{"compound": "MnPt3O8", "space_group": "No. 12", "system": "(001) plane strained biaxially by -1.5%", "method": "PBE", "longest distance from Pt to its first shell of neighbours [Å]": 2.029, "strain normal to the (001) plane [%]": 1.842}
{"compound": "rock-salt SrSe", "space_group": "Fm-3m", "method": "PBE+D3(BJ)", "hole mass (harmonic mean over directions) [m_e]": 0.420}
{"compound": "CeNi5", "space_group": "No. 191", "system": "P = 12 GPa, initial space group P6/mmm", "method": "PBEsol", "remark": "doubtful", "largest spin moment on one atom [μB]": 0.207}
{"compound": "TiNb4Ru5", "space_group": "No. 123", "system": "+3.6% [001]/[100] shear strain", "method": "PET-OMat-S (machine-learned potential)", "energy relative to the unstrained cell [meV/atom]": 3.928, "shear stress [GPa]": 2.212}